First-principles data

With PET-OMAD-S (machine-learned potential), we obtain for a neutral carbon interstitial defect (C_i) in monoclinic Y3Pd8Cu in Cm, no. 8 (vs. pure elements, 36 atoms/cell) an E_form of 1.25 eV.
Calculations on a (110)-oriented monoclinic MgCu5 surface in C2/m, no. 12 (10.0 Å thin film) with DFT (LDA) (remark: doubtful: it includes the strain energy of another functional's geometry) yield a specific surface energy of 1.77 J/m2.
Calculations on substitutional nitrogen on the oxygen site (NO) (site 1 of 7) in triclinic Y3TaO7 in P-1, no. 2 (1/28 substitution) with DFT (PBEsol) (remark: doubtful) yield a calculated largest E_g near the Fermi energy of 2.644 eV.
With DFT (PBEsol), we obtain for the (010) surface of ZrTa2C3 in C2/c (4.8 Å film) a specific surface energy of 3.49 J/m2.
With SevenNet-l3i5 (machine-learned potential), we obtain for a neutral oxygen interstitial defect (O_i) in rhombohedral AuAg12Sn6 in R-3, no. 148 (vs. pure elements, 38 atoms/cell) an E_form of -0.15 eV.
With DFT (r2SCAN), we obtain for triclinic Na3Cu3P2Se8 in P1, no. 1 (remark: doubtful) a m_h* (harmonic average over directions) of 1.112 m_0.
With HSEsol, we obtain for a neutral vacant niobium site (VNb) (site 3 of 3) in trigonal TaNb3W2C3 in P3m1, no. 156 (supercell size: 36 atoms) a density of states within about 0.4 eV of the Fermi energy of 0.359 states/eV per atom.
With HISS, we obtain for the (100) surface of InAlSe2 in P-1 (14.8 Å film) a calculated band gap of 1.57 eV.
Calculations on a (010)-oriented film of Co5NiGa6 (~12 Å thick ({110} of the parent cubic lattice)) with hybrid DFT (HSE06) (remark: doubtful) yield a WF of 4.51 eV.
With DFT (PBEsol), we obtain for triclinic RuCo3Ni2Cu2 in P-1, no. 2 a volume of 11.0 Å3/atom.
Calculations on Sn substituting for Al in BaLaAlS4 in P21/m (1 in 4) with RS-DDH yield a calculated largest E_g near the Fermi energy of 1.657 eV, a calculated energy of the lowest unoccupied state relative to the highest occupied state of 1.034 eV, a total spin magnetic moment of the cell of 1 μB and a maximum site-projected spin moment of 0.191 μB.
Calculations on a neutral Se-on-S antisite (site 2 of 5) in TaW3S5Se3 in P1 (24-atom cell, from the pure elements) with HSE06+D3(BJ) (remark: doubtful: it includes the strain energy of another functional's geometry) yield an E_form of 0.47 eV.
With hybrid DFT (HSE06), we obtain for a neutral Br vacancy in a sheet of Bi2O2ClBr (under -2% of biaxial strain in its plane, 24-atom cell) (remark: doubtful) a WF of 4.45 eV.
With HSE06+D3(BJ), we obtain for substitutional bromine on the selenium site (BrSe) (site 1 of 4) in 4H(a)-tantalum diselenide (1/24 substitution) a substitution energy E_sub of -0.41 eV.
Calculations on substitutional carbon on the phosphorus site (CP) in trigonal Na3Sr3P2Sb in P31m, no. 157 (1/6 substitution) with hybrid DFT (HSE06) (remark: doubtful) yield a calculated largest E_g near the Fermi energy of 0.836 eV.
Calculations on substitutional magnesium on the palladium site (MgPd) in cubic palladium diselenide (1/8 substitution) with hybrid DFT (HSE06) yield a substitution energy E_sub of -1.60 eV.
Calculations on a (11-20)-oriented rhombohedral ZnInPS surface in R3m, no. 160 (16.0 Å thin film) with hybrid DFT (HSE06) yield an ionization potential (IP) of 5.86 eV.
With SCAN, we obtain for neutral interstitial germanium (Ge_i) in orthorhombic Si6CGe5 in C222, no. 21 (vs. pure elements, 24 atoms/cell) (remark: doubtful: it includes the strain energy of another functional's geometry) an E_form of 3.31 eV.
Calculations on a (100)-oriented tetragonal Y3CBi surface in P4/mbm, no. 127 (3.4 Å thin film) with DFT (PBEsol) yield a specific surface energy of 1.24 J/m2.
Calculations on monoclinic Ca5Au2 in C2/c, no. 15 with HSE12s yield a density of states within about 0.4 eV of the Fermi energy of 0.662 states/eV per atom.
With r²SCAN+SOC, we obtain for the (10-11) surface of Y4Rh2Au in R-3m (8.2 Å film) a WF of 2.71 eV.
Calculations on substitutional silicon on the nitrogen site (SiN) in hexagonal Sr2H3NO6 in P-62m, no. 189 (25% Si doping) with DFT (r2SCAN) yield a length of lattice vector a of 6.609 Å, a unit-cell parameter c of 3.611 Å, a mean distance between the dopant and its 3 nearest neighbours of 1.558 Å and a relative change in volume per atom of 1.928 %.
Calculations on substitutional aluminum on the silicon site (AlSi) (9-fold site) in orthorhombic Y3Pt2Si3 in Cmcm, no. 63 (1/18 substitution) with r²SCAN+SOC yield a density of states within about 0.4 eV of the Fermi energy of 0.353 states/eV per atom.
Calculations on Mg6Rh2Pd in P-3m1 with PET-OMAD-S (machine-learned potential) yield an E_form of -0.39 eV per atom.
Calculations on a neutral vacant indium site (VIn) (site 2 of 3) in monoclinic In3NAsSb in Cm, no. 8 (vs. pure elements, 36 atoms/cell) with r²SCAN+D3(BJ) yield an E_form of 2.06 eV.
With SG4, we obtain for a neutral vacant aluminum site (VAl) in tetragonal LaCuAlSi2 in I-4m2, no. 119 (supercell size: 25 atoms) a density of states within about 0.4 eV of the Fermi energy of 0.435 states/eV per atom.
Calculations on substitutional zinc on the thallium site (ZnTl) in trigonal BaTlAs in P3m1, no. 156 (1/9 substitution) with SevenNet-l3i5 (machine-learned potential) yield a substitution energy E_sub of -0.33 eV.
Calculations on the (11-20) surface of AgCuF6 in R-3 (10.5 Å film) with PBEsol+U yield a magnetic moment per atom of 0.00 μB per atom.
Calculations on the (10-10) surface of Sr2Mg6Sn3 in P-62m (7.5 Å film) with DFT (PBEsol) yield a specific surface energy of 0.65 J/m2.
Calculations on a (110)-oriented monoclinic Pd8Si2P surface in C2/m, no. 12 (3.9 Å thin film) with hybrid DFT (HSE06) (remark: doubtful: it includes the strain energy of another functional's geometry) yield a specific surface energy of 1.42 J/m2.
Calculations on Ti2TaBi in P4/mmm with HISS yield a density of states within about 0.2 eV of the Fermi energy of 0.660 states/eV per atom and a mean magnitude of the group velocity on the Fermi surface of 3.921 10⁵ m/s.
With PET-OMat-S (machine-learned potential), we obtain for SrPd2Ge2 in I4/mmm an E_form of -0.71 eV per atom.